The reaction O-H* + Al2Cl6 → O-Al2Cl5* + HCl (first ligand exchange) on α-Al₂O₃(0001) bearing 15.3 bridging OH per nm² (hydroxylated) (cell area 1.37 nm²) was studied in r2SCAN+rVV10, where its saddle-point distance R(H···Cl) of the bond formed in the reaction equals 1.37 Å, its saddle-point distance R(Al···O) of the bond formed in the reaction equals 1.81 Å, its TS bond length of the scissile O-H bond equals 1.60 Å and its TS bond length of the scissile Al-Cl bond equals 2.92 Å.
gaseous ReS3 (name: rhenium trisulfide) was studied in G0W0@ωB97X-D3(BJ)//ωB97X-D3(BJ) (remark: not checked against measurements), where its vertical ionization energy from occupied level 1 (counted from the HOMO, degenerate levels as one) equals 9.4 eV, its vertical ionization energy from occupied level 2 (counted from the HOMO, degenerate levels as one) equals 9.8 eV, its vertical ionization energy from occupied level 3 (counted from the HOMO, degenerate levels as one) equals 10.5 eV, its vertical ionization energy from occupied level 4 (counted from the HOMO, degenerate levels as one) equals 10.7 eV, its vertical ionization energy from occupied level 5 (counted from the HOMO, degenerate levels as one) equals 11.1 eV and its vertical ionization energy from occupied level 6 (counted from the HOMO, degenerate levels as one) equals 11.9 eV.
Substitutional Sc on the Si site complexed with substitutional vanadium on the Si site in 4H-carborundum [P6₃mc, #186] (4H polytype, charge +1, spin 1/2, on the quasi-cubic site of Si and the quasi-cubic site of Si, about C1 symmetry, nucleus: Sc with 5 C at 2.08 to 2.94 Å, part of the defect, 2.17 Å from the atom with the most spin) was studied in PBEsol on HSE06 geometries (remark: not checked against measurements), where its e²qQ/h of ⁴⁵Sc equals -6.80 MHz.
Within RPBE//r2SCAN+rVV10, the reaction O-AlMe(OiPr)* + H2O → O-Al(OH)(OiPr)* + CH4 (co-reactant's ligand exchange; following O-H* + AlMe2(OiPr) → O-AlMe(OiPr)* + CH4; the grafted Al is bonded to two O and one OH of the surface) on monoclinic HfO₂(001) bearing 7.6 bridging OH per nm² (hydroxylated) (cell area 1.06 nm²) (remark: r2SCAN+rVV10 missed its lab check on barriers; the barrier may be largely the molecule's release from another site) is found to have a reaction barrier with respect to the adsorbed initial state of 1.13 eV, a ΔE‡ relative to separated reactants of 0.80 eV and a transition-state energy relative to the adsorbed products of 2.18 eV.